Simulation summary

1. H_i in a-In-Zn-O (In:Zn = 1:5), number of atoms: 150, sample index: 5, Fermi level: CBM, reference: ½H2: HSE06 (remark: a learned potential made the glass; not checked against measurements) site-minimum formation energy, charge +1 -1.00 eV, ΔE_f(q = -1) at the lowest-energy site, with q = -1 limited to the hydride 0.79 eV
2. gaseous Hf(OtBu)4, name: tetrakis(tert-butoxo)hafnium: ωB97X-D3(BJ) shortest center-to-ligand Hf-O distance 1.928 Å, maximum centre-to-ligand Hf–O distance 1.944 Å, smallest angle subtended at hafnium by two bonded oxygen atoms 108 degrees, θ_max(O–Hf–O) 110 degrees
3. aqueous cleavage of the B-N bond of B(OH)2-NHBH2 (a cluster model of boron nitride) by HF2⁻, 3 additional explicit water molecules, 1 M etchant, associative mechanism: ωB97M-V/SMD//B3LYP-D4 (remark: this method missed its lab check) electronic energy of the reactant complex relative to the isolated reactants -41.0 kJ mol⁻¹, TS1 electronic energy relative to the free reactants (B-F bond forms) -6.9 kJ mol⁻¹, electronic energy of the first intermediate (adduct) relative to the separated reactants -35.4 kJ mol⁻¹, ΔE(TS2, H transfer) relative to separated reactants 7.2 kJ mol⁻¹, ΔE_elec of INT2 (adduct) vs. separated reactants -8.1 kJ mol⁻¹, relative electronic energy of TS3 (B-N scission, separated reactants set to zero) -9.3 kJ mol⁻¹
4. gas-phase reaction Ti(C5Me5)(NH2)3 → Ti(C5Me5)(NH2)2 + NH2: ωB97M-V//PBE0-D3(BJ) (remark: not checked against measurements) BDE_298 309.8 kJ mol⁻¹, ΔG_r at 298 K and 1 bar 259 kJ mol⁻¹, ΔG_r at 500 K and 1 bar 225 kJ mol⁻¹, ΔG_r at 700 K and 1 bar 192 kJ mol⁻¹
5. reaction TiCpN* → TiN* + (Cp)* on N/Ti-terminated TiN(100): RPBE//rev-vdW-DF2 activation energy (E_a) relative to the adsorbed reactant state 2.00 eV
6. H-terminated Si(001)-(2×1) with one subsurface Sb atom directly below the reaction site, reaction H* + H* → H2(g) (recombinative desorption) at neighbouring atoms of two dimers in one row (Si-H and Si-H), lateral cell area of 2.36 nm²: rev-vdW-DF2//r2SCAN+rVV10 (remark: r2SCAN+rVV10 missed its lab check on barriers; its electronic state is in doubt) activation energy barrier (E_a) 1.42 eV, E_b,rev referenced to the adsorbed products 0.34 eV
7. rock-salt GaN co-doped with 25 at.% Mg and 12.5 at.% Ta (cation basis), stress-free, Ga30Mg12Ta6N48 SQS supercell, one configuration: r2SCAN+rVV10 effective coordination number around Ga 5.7, average bond length l_av of Ga 2.110 Å, effective coordination number around Ta 5.7, average bond length l_av of Ta 2.083 Å, effective coordination number around Mg 5.9, average bond length l_av of Mg 2.189 Å
8. wurtzite AlN with Mg on 16.7% of the cation sites and Si on 16.7% of the cation sites, (0001) film at +1% biaxial strain, one quasi-random Al32Mg8Si8N48 cell, single domain: r2SCAN+rVV10 (remark: not checked against measurements) piezoelectric coefficient e33 1.64 C/m², piezoelectric coefficient e31 -0.52 C/m², piezoelectric coefficient e15 -0.24 C/m², e31,f -1.05 C/m²
9. amorphous InGaZnO4, O atom (bonded to 2 Ga and 1 Zn; 1.91 Å from the defect) at interstitial H (charge +1; as a hydroxyl; nearest metals In at 2.6 Å, Ga at 2.7 Å, Zn at 2.7 Å, Zn at 2.8 Å and Ga at 3.0 Å): r2SCAN (remark: such values missed their lab check; a learned potential made the glass) electric quadrupole coupling constant C_Q of the O-17 nucleus 4.33 MHz, electric-field-gradient (EFG) asymmetry η 0.61
10. H-terminated Ge(100)-(2×1) (one H per dimer atom), etch step (*Ge)2(*GeH)GeH + HCl(g) → (*Ge)(*GeH)GeHCl + *GeH (HCl breaking the Ge-Ge back bond), 1.28 nm² slab model: r2SCAN+rVV10 Ge-Cl distance at the transition state (a bond that the reaction forms) 3.04 Å, Ge-H distance at the transition state (a bond that the reaction forms) 1.74 Å, scissile Cl–H bond length in the transition structure 1.99 Å, TS bond distance of the Ge–Ge bond cleaved in the reaction 2.92 Å, TS imaginary frequency (lower bound) 337 cm^-1
11. one Ni atom on free-standing monolayer 1H-MoS2 with O in place of both S atoms of one column, where it lands: r2SCAN+rVV10 (remark: this method missed its lab check) d_⊥ from the sheet mid-plane 2.38 Å
12. pristine ruthenium (0001) substrate, Si atom (in C2H6FSi; bonded to F and 2 C, and to Ru of the surface) of reacted SiMe3F (split into C2H6FSi (on Ru) and CH3 (on Ru)), surface coverage 0.99 nm⁻²: r2SCAN on r2SCAN+rVV10 geometries (remark: other products may be lower) atoms-in-molecules (AIM) charge on Si in the ground state 2.25 e, final-state Bader charge of Si, including the core-hole charge 1.51 e, screening electrons gained by the adsorbate with the core hole (Bader count, which overstates charge transfer) 0.98
13. amorphous Ga-Zn-O with Ga:Zn = 1:1, O atom (bonded to 2 Ga and 1 Zn; 2.49 Å from the defect) at interstitial H (charge -1; as H on metal; nearest metals Zn at 1.6 Å, Ga at 2.2 Å, Ga at 2.4 Å, Ga at 2.9 Å and Ga at 3.0 Å): LAK on r2SCAN geometries (remark: such values missed their lab check; a learned potential made the glass; usually not the lowest form at this charge) electric quadrupole coupling constant C_Q of the O-17 nucleus 4.75 MHz
14. amorphous HfO2 surface with an OH density of 6.7 nm⁻², H2O adsorbed on a full inhibitor layer of ethanol (bound by EtOH + OH* → C2H5O* + H2O; 5.9 per nm²), slab cell with a surface area of 1.19 nm²: transition-state theory on rev-vdW-DF2//r2SCAN+rVV10 (remark: r2SCAN+rVV10 missed its lab check on layers' densities and losses; one patch of a glass that a learned potential made; the reference surface relaxed to a lower form) Arrhenius activation energy of molecular desorption at 250 °C 0.86 eV, 150 °C rate constant for desorption as the intact molecule, as log10(k/s⁻¹) 6.3, 250 °C rate constant for desorption as the intact molecule, as log10(k/s⁻¹) 8.3, 350 °C rate constant for desorption as the intact molecule, as log10(k/s⁻¹) 9.6, 450 °C rate constant for desorption as the intact molecule, as log10(k/s⁻¹) 10.5
15. LuNiC2 (Amm2), structure optimized with r2SCAN, axes chosen so that c > b > a: PBEsol (remark: the lattice has imaginary phonons at 295 K in one or more functionals) Sharvin conductance per unit area through the (001) plane 0.199 ×10¹⁵ S/m², Sharvin conductance per unit area through the (100) plane 0.584 ×10¹⁵ S/m², Sharvin conductance per unit area through the (010) plane 0.267 ×10¹⁵ S/m², Sharvin conductance per unit area through the (110) plane 0.470 ×10¹⁵ S/m², Sharvin conductance per unit area through the (101) plane 0.511 ×10¹⁵ S/m², Sharvin conductance per unit area through the (011) plane 0.245 ×10¹⁵ S/m²
16. amorphous indium gallium zinc oxide with an atomic ratio of In:Ga:Zn = 4:1:1, H atom (of a hydroxyl; nearest O at 0.977 and 1.87 Å; its O has Ga at 1.90 Å (which has 4 O), Zn at 2.10 Å (5 O)) at interstitial H (charge -1; as a hydroxyl; nearest metals Ga at 2.3 Å, In at 2.4 Å, In at 2.6 Å, Zn at 2.7 Å and In at 2.7 Å): LAK on r2SCAN geometries (remark: such values missed their lab check, which had only other elements; a learned potential made the glass; metals trap two of the electrons, and in HSE06 such forms are almost never as stable as charge +1) ²H C_Q 0.250 MHz, electric-field-gradient (EFG) asymmetry η 0.04
17. the gas-phase reaction Si(OCH3)3(CH2CH2CH3) + Si(OH)2(OSiH3)2 → Si(OCH3)2(CH2CH2CH3)(OSi(OH)(OSiH3)2) + CH3OH, second reactant: a molecular model of a geminal silanol; surface modeled: silica: transition-state theory with Eckart tunneling on ωB97M-V//ωB97X-D3(BJ) (remark: not checked against measurements) base-10 logarithm of the high-pressure-limit probability of reaction per collision at 100 °C -17.2, base-10 logarithm of the high-pressure-limit probability of reaction per collision at 200 °C -15.5, base-10 logarithm of the high-pressure-limit probability of reaction per collision at 300 °C -14.3, base-10 logarithm of the high-pressure-limit probability of reaction per collision at 400 °C -13.4
18. gas-phase reaction Al(C2H5)2Br → AlH(C2H5)Br + C2H4: ωB97M(2)//PBE0-D3(BJ) (remark: the same calculation in ωB97M-V missed its lab check on main-group barriers) activation enthalpy ΔH‡ at 298 K, one step 143.5 kJ mol⁻¹
19. NbN (P-6m2), tungsten-on-niobium substitution (WNb): r2SCAN (remark: not checked against measurements) dissolution energy of W with elemental bulk W and Nb as reference states 1.50 eV
20. 4H-SiC (P63mc), boron-on-silicon substitution (BSi), 4H polytype, charge 0, spin 1/2, on the hexagonal site of Si, about Cs symmetry, nucleus: C with 1 B at 1.65 Å and 3 Si at 1.91 to 1.92 Å, 3.12 Å from the atom with the most spin, mean of 2 alike: r2SCAN on HSE06 geometries net spin within the atom's Voronoi cell 0.040 electrons
21. AlH(CH3)2F/Al-terminated RuAl(100) with an F precoverage of 13.0 nm⁻², lateral cell area: 1.07 nm²: optB88-vdW//rev-vdW-DF2 (remark: the same calculation in rev-vdW-DF2 missed its lab check on clean surfaces; the surface itself rearranges; the layer rearranges into a higher form than its reference, and a lower one may exist; it binds differently on the clean surface) ΔΔE_ads vs. clean surface (positive = weaker binding) 1.88 eV
22. [Ni(NO3)(H2O)5]+ in water, octahedral, triplet, ligand bound by 1 O; ligand, in any protonation state: nitrate: ωB97M-V/SMD//B3LYP-D4 with no outer waters orbital energy of the HOMO -10.445 eV, LUMO level (possibly a diffuse orbital) 0.474 eV, ΔE_solv (continuum model) -369.9 kJ mol⁻¹, dipole moment in the center-of-mass frame 14.17 D
23. ZrCl3(NH2) → ZrCl2(NH2) + Cl (gas phase): r2SCAN-D4//ωB97X-D3(BJ) (remark: not checked against measurements) BDE at 0 K 4.99 eV
24. one Pd atom on free-standing graphene with a four-atom hole (one C and its three neighbours) whose 6 rim atoms each carry one H, where it lands, in a periodic sheet of 74 atoms: r2SCAN+rVV10 electron work function at the surface on the atom's side 4.21 eV
25. rutile TiO2 (P42/mnm), Li on Ti's site: HSE06 (remark: the host's gap is unsure) (0/+1) defect level above the top of the valence band 0.70 eV, (0/+1) defect level below the bottom of the conduction band 2.70 eV
26. pristine (111) facet of Ag, ordered monolayer of the phosphonic acid C12H27O3P (R-PO(OH)2 → RPO3H* + ½ H2, R = dodecyl), molecular coverage 4.63 nm⁻², 1 per periodic cell: optB88-vdW on rev-vdW-DF2 geometries (remark: this kind of calculation missed its lab check; such changes were mostly too negative; noisy by about 0.05 eV) work function change upon coating -0.78 eV
27. otherwise clean Si(001)-2×1 with one P atom at the nearest like top-layer site not bonded to the site, reaction Cl* + H* → HCl(g) (recombinative desorption) at neighbouring atoms of two dimers in one row (Si-Cl and Si-H), lateral cell area of 2.36 nm²: r2SCAN+rVV10 zero-point energy correction to the reaction energy to the separated products -0.08 eV
28. amorphous Ga2O3, O atom (bonded to 3 Ga; 3.57 Å from the defect) at interstitial H (charge -1; as a hydroxyl; nearest metals Ga at 2.4 Å, Ga at 2.5 Å, Ga at 2.5 Å, Ga at 2.6 Å and Ga at 2.7 Å): HSE06 on r2SCAN geometries (remark: such values missed their lab check; a learned potential made the glass; metals trap two of the electrons, and in HSE06 such forms are almost never as stable as charge +1; includes a lasting rearrangement of the glass) electric quadrupole coupling constant C_Q of the O-17 nucleus 5.24 MHz
29. reactant adduct in the vapor-phase ligand-exchange step RhCl3 + AlI3 → RhCl2I + AlClI2, total electron spin 0: PBE0-D3(BJ)//ωB97X-D3(BJ) (remark: not checked against measurements; a ground state's spin is unsure) ΔH_298 with respect to the isolated reactants -45.9 kJ mol⁻¹
30. MoOCl/MoSi2(110) (tetragonal phase, Mo/Si-terminated): rev-vdW-DF2 (remark: this method missed its lab check) adsorption energy (negative values indicate binding) -5.46 eV, ΔE_f [Mo(s), HCl(g), H2O(g), H2(g) reference] -2.01 eV
31. clean p(2×2)-reconstructed Si(100) surface with asymmetric dimers, band of the Si-N stretch of N bonded to two C, Hf and Si (mixed with the skeletal bend at N bonded to two C, Hf and Si; one mode per cell) at the reacting site after the step Hf(NEtMe)4 → Hf(NEtMe)3* + NEtMe*, A_cell = 1.2 nm²: r2SCAN+rVV10 (remark: the product may have lower forms) mean internuclear distance r of the bonds taking part in the stretch 1.867 Å, Cartesian IFC between the bonded atoms in the bond direction 8.6 eV/Å², fraction of the band's vibrational character from the assigned motion 36 %
32. alpha-phase Al2O3 with a clean exposed (0001) plane, ordered monolayer of the amine C6H7N (R-NH2 → RNH2*, R = phenyl), molecular coverage 2.56 nm⁻², 1 per periodic cell: rev-vdW-DF2 average number of bonds to the surface 1 per molecule, bond distance between the adsorbate N and the surface Al 2.01 Å